Calculated properties

| Formula | Space group | System | Theory | Remark | Absorptance of the freestanding film at 589 nm [%] | Absorptance of the freestanding film at 193 nm [%] |
|---|---|---|---|---|---|---|
| HfSSe | P2_1/m | nanosheet, 1 layer thick | HSEsol | - | 0.534 | 14.81 |
| WReS2Se2 | Cm | sheet, 1 layer | MS-B86bl | - | 4.696 | 15.26 |
| NaCl-type KBr(001) | - | 16.4 Å thick | mTASK | doubtful | 0.000 | 0.004 |
| AlB3N2P2 | Cm | sheet, 1 layer | r2SCAN+D3(BJ) | - | 0.000 | 14.05 |
| pyrite-type SiN2(001) | - | 11.1 Å thick | HSE06 hybrid DFT | - | 0.000 | 2.440 |
| Ta2Nb(10-10) | P-3m1 | 12.0 Å thick | r2SCAN meta-GGA | - | 20.75 | 21.79 |
| Ga3NP2 | I-4m2 | (100) surface, 7.3 Å film | HSE06 hybrid DFT | - | 1.063 | 22.36 |
| SnPtS2Se2 | C2/m | nanosheet, 1 layer thick | r2SCAN+D3(BJ) | - | 3.933 | 13.08 |